r2SCAN meta-GGA predicts that an H atom (neighbours Ga at 1.60 Å (which has 3 O); nearest O at 2.69 and 2.76 Å) at an O vacancy holding one H (charge 0; as H on metal; the missing O was bonded to 2 Ga and 1 Zn; nearest metals Ga at 1.8 Å, Ga at 2.0 Å, Zn at 2.4 Å, Ga at 3.6 Å and Ga at 3.6 Å) in a-GaZnO (Ga:Zn = 2:1) (remark: not checked against measurements; a learned potential made the glass; it may ionize in a larger cell; this form is never the stable one in HSE06) has a ¹H isotropic hyperfine parameter a of 21 MHz, a smallest-magnitude principal value of the ¹H hyperfine tensor of 10.2 MHz, a ¹H hyperfine interaction along the principal axis of second-strongest coupling of 10.7 MHz and a largest-magnitude principal value of the ¹H hyperfine tensor of 42.1 MHz.
LAK on r²SCAN geometries gives an H atom (neighbours Ga at 1.59 Å (which has 3 O), Zn at 1.76 Å (3 O); nearest O at 2.61 and 2.67 Å) at an O vacancy with one H 3.3 Å away (charge 0; as H on metal; the missing O was bonded to 1 In, 1 Ga and 1 Zn; the metals nearest to the vacant site are In at 1.7 Å, Zn at 2.1 Å, In at 2.2 Å, Ga at 3.4 Å and In at 3.5 Å) in amorphous indium gallium zinc oxide with an atomic ratio of In:Ga:Zn = 2:1:2 (remark: not checked against measurements; a learned potential made the glass; this form is never the stable one in HSE06) a ¹H isotropic hyperfine parameter a of 1.1 MHz, a smallest-magnitude principal value of the ¹H hyperfine tensor of 0.0 MHz, a ¹H hyperfine interaction along the principal axis of second-strongest coupling of 0.2 MHz and a largest-magnitude principal value of the ¹H hyperfine tensor of 3.2 MHz.
r2SCAN meta-GGA predicts that an H atom (neighbours Ga at 1.60 Å (which has 3 O), Ga at 2.02 Å (3 O); nearest O at 2.60 and 2.70 Å) at an O vacancy holding one H (charge 0; as H on metal; the missing O was bonded to 2 Ga and 2 Zn; nearest metals Ga at 1.7 Å, Ga at 1.9 Å, Zn at 2.2 Å, Zn at 2.4 Å and Zn at 3.5 Å) in a-GaZnO (Ga:Zn = 1:1) (remark: not checked against measurements; a learned potential made the glass; this form is never the stable one in HSE06) has a ¹H isotropic hyperfine parameter a of 74.8 MHz, a smallest-magnitude principal value of the ¹H hyperfine tensor of 68.2 MHz, a ¹H hyperfine interaction along the principal axis of second-strongest coupling of 70.0 MHz and a largest-magnitude principal value of the ¹H hyperfine tensor of 86.1 MHz.
HSE06 on r²SCAN geometries gives an H atom (neighbours In at 1.76 Å (which has 3 O), Zn at 2.09 Å (4 O); nearest O at 2.40 and 2.58 Å) at an O vacancy with one H 2.7 Å away (charge 0; as H on metal; the missing O was bonded to 2 In and 1 Zn; the metals nearest to the vacant site are In at 1.7 Å, Zn at 2.1 Å, In at 2.2 Å, In at 3.1 Å and Zn at 3.7 Å) in a-InZnO (In:Zn = 1:1) (remark: not checked against measurements; a learned potential made the glass; this form is never the stable one in HSE06) a ¹H isotropic hyperfine parameter a of 229 MHz, a smallest-magnitude principal value of the ¹H hyperfine tensor of 227 MHz, a ¹H hyperfine interaction along the principal axis of second-strongest coupling of 230 MHz and a largest-magnitude principal value of the ¹H hyperfine tensor of 230 MHz.
LAK on r²SCAN geometries predicts that an H atom (neighbours In at 1.94 Å (which has 5 O), In at 2.08 Å (4 O); nearest O at 2.59 and 2.65 Å) at an O vacancy holding one H (charge 0; as H on metal; the missing O was bonded to 3 In; nearest metals In at 2.0 Å, In at 2.1 Å, Ga at 2.4 Å, In at 2.6 Å and Ga at 3.1 Å) in amorphous indium gallium zinc oxide with an atomic ratio of In:Ga:Zn = 2:3:1 (remark: not checked against measurements; a learned potential made the glass; it may ionize in a larger cell; this form is never the stable one in HSE06) has a ¹H isotropic hyperfine parameter a of 42.3 MHz, a smallest-magnitude principal value of the ¹H hyperfine tensor of 36.4 MHz, a ¹H hyperfine interaction along the principal axis of second-strongest coupling of 37.5 MHz and a largest-magnitude principal value of the ¹H hyperfine tensor of 53.1 MHz.
HSE06 on r²SCAN geometries predicts that an H atom (neighbours In at 1.92 Å (which has 4 O), In at 2.16 Å (5 O); nearest O at 2.53 and 2.68 Å) at an O vacancy holding one H (charge 0; as H on metal; the missing O was bonded to 1 In, 1 Ga and 1 Zn; nearest metals Zn at 1.7 Å, Ga at 1.8 Å, In at 2.3 Å, Zn at 3.4 Å and Zn at 3.5 Å) in amorphous indium gallium zinc oxide with an atomic ratio of In:Ga:Zn = 5:1:6 (remark: not checked against measurements; a learned potential made the glass; it may ionize in a larger cell; this form is never the stable one in HSE06) has a ¹H isotropic hyperfine parameter a of 61.3 MHz, a smallest-magnitude principal value of the ¹H hyperfine tensor of 58.2 MHz, a ¹H hyperfine interaction along the principal axis of second-strongest coupling of 59.2 MHz and a largest-magnitude principal value of the ¹H hyperfine tensor of 66.6 MHz.
HSE06 on r²SCAN geometries gives an H that isn't a hydroxyl's at an O vacancy holding one H (charge 0; with one electron trapped on metals) in a-InZnO (In:Zn = 1:2) (remark: not checked against measurements; a learned potential made the glass; such forms are almost never the stable ones; most sites may ionize in a larger cell) a mean ¹H A_iso over 9 sites of 26 MHz, a lowest isotropic hyperfine constant of ¹H across 9 sites of 7.0 MHz, a ¹H Fermi contact hyperfine coupling (highest of 9 sites) of 101 MHz and a standard deviation (1σ) of the ¹H isotropic hyperfine coupling constant over 9 sites of 29 MHz.
r2SCAN meta-GGA gives an H that isn't a hydroxyl's at an O vacancy holding one H (charge 0; with one electron trapped on metals) in amorphous InGaZnO4 of low density (5.53 g/cm³) (remark: not checked against measurements; a learned potential made the glass; such forms are almost never the stable ones; most sites may ionize in a larger cell; some sites aren't minima in HSE06) a ¹H A_iso, averaged over the 6 sites where it is bonded to 1 In and 1 Zn of 105 MHz and a mean isotropic hyperfine coupling constant of ¹H over the 3 sites bonded to 2 Zn of 131 MHz.
r2SCAN meta-GGA predicts that an H atom (neighbours Ga at 1.54 Å (which has 3 O); nearest O at 2.52 and 2.63 Å) at an O vacancy with one H 4.3 Å away (charge 0; as H on metal; the missing O was bonded to 3 Ga; the metals nearest to the vacant site are Ga at 1.7 Å, Zn at 2.0 Å, In at 2.1 Å, Ga at 3.1 Å and Zn at 3.4 Å) in amorphous indium gallium zinc oxide with an atomic ratio of In:Ga:Zn = 1:4:1 (remark: not checked against measurements; a learned potential made the glass; this form is never the stable one in HSE06) has a ¹H isotropic hyperfine parameter a of 3.0 MHz, a smallest-magnitude principal value of the ¹H hyperfine tensor of 2.3 MHz, a ¹H hyperfine interaction along the principal axis of second-strongest coupling of 2.3 MHz and a largest-magnitude principal value of the ¹H hyperfine tensor of 4.4 MHz.
HSE06 on r²SCAN geometries predicts that an H atom (neighbours In at 1.87 Å (which has 5 O), In at 1.96 Å (6 O); nearest O at 2.39 and 2.44 Å) at an O vacancy with one H 2.5 Å away (charge 0; as H on metal; the missing O was bonded to 1 In and 3 Ga; the metals nearest to the vacant site are Ga at 1.8 Å, Ga at 2.0 Å, Ga at 2.3 Å, In at 2.6 Å and Ga at 3.2 Å) in a-InGaO (In:Ga = 1:2) (remark: not checked against measurements; a learned potential made the glass; this form is never the stable one in HSE06) has a ¹H isotropic hyperfine parameter a of 41.9 MHz, a smallest-magnitude principal value of the ¹H hyperfine tensor of 39.0 MHz, a ¹H hyperfine interaction along the principal axis of second-strongest coupling of 39.5 MHz and a largest-magnitude principal value of the ¹H hyperfine tensor of 47.2 MHz.
HSE06 on r²SCAN geometries gives an H atom (neighbours Zn at 1.68 Å (which has 3 O), Zn at 1.77 Å (3 O), In at 2.44 Å (4 O); nearest O at 2.59 and 2.69 Å) at an O vacancy with one H 2.0 Å away (charge 0; as H on metal; the missing O was bonded to 1 In, 1 Ga and 1 Zn; the metals nearest to the vacant site are Ga at 1.7 Å, In at 2.3 Å, Zn at 2.6 Å, Zn at 2.9 Å and Ga at 3.4 Å) in amorphous indium gallium zinc oxide with an atomic ratio of In:Ga:Zn = 2:1:1 (remark: not checked against measurements; a learned potential made the glass; this form is never the stable one in HSE06) a ¹H isotropic hyperfine parameter a of 79.2 MHz, a smallest-magnitude principal value of the ¹H hyperfine tensor of 75.3 MHz, a ¹H hyperfine interaction along the principal axis of second-strongest coupling of 76.6 MHz and a largest-magnitude principal value of the ¹H hyperfine tensor of 85.7 MHz.
LAK on r²SCAN geometries gives an H atom (neighbours Ga at 1.59 Å (which has 3 O); nearest O at 2.50 and 2.60 Å) at an O vacancy with one H 3.5 Å away (charge 0; as H on metal; the missing O was bonded to 1 In, 1 Ga and 2 Zn; the metals nearest to the vacant site are In at 1.7 Å, In at 2.2 Å, In at 2.3 Å, Zn at 2.9 Å and Ga at 3.4 Å) in amorphous indium gallium zinc oxide with an atomic ratio of In:Ga:Zn = 4:2:3 (remark: not checked against measurements; a learned potential made the glass; this form is never the stable one in HSE06) a ¹H isotropic hyperfine parameter a of 4.6 MHz, a smallest-magnitude principal value of the ¹H hyperfine tensor of 3.4 MHz, a ¹H hyperfine interaction along the principal axis of second-strongest coupling of 4.0 MHz and a largest-magnitude principal value of the ¹H hyperfine tensor of 6.5 MHz.